DFT results

Within rev-vdW-DF2, a 5-atom silver nucleus on the clean α-Al$_{2}$O$_{3}$(0001) surface (putative global minimum, unreacted with the surface) (remark: the same calculation in r2SCAN+rVV10 missed its lab check; the flat form isn't level) is found to have an average adatom–adatom binding energy per atom of the cluster, isolated-adatom reference (positive = attractive) of 1.15 eV, an energy to remove one atom from the cluster as an isolated adatom of 1.12 eV, a formation energy per atom relative to the bulk metal of 0.96 eV, a mean adsorption energy per atom relative to free atoms (positive = exothermic) of 1.81 eV and a fragmentation energy into adsorbed clusters of 3 and 2 atoms of 1.06 eV. W_3 supported on Si(100)(2×1)-H, two H per dimer (one on each dimer atom) (lowest-energy configuration found, surface reaction allowed) was studied in DFT-PBEsol (remark: the same calculation in r2SCAN+rVV10 missed its lab check; an atom lies within the surface; includes the cost of raising sunken adatoms to the surface; it reacts with the surface, and a lower structure may well be missing), where its average adatom–adatom binding energy per atom of the cluster, isolated-adatom reference (positive = attractive) equals 1.46 eV.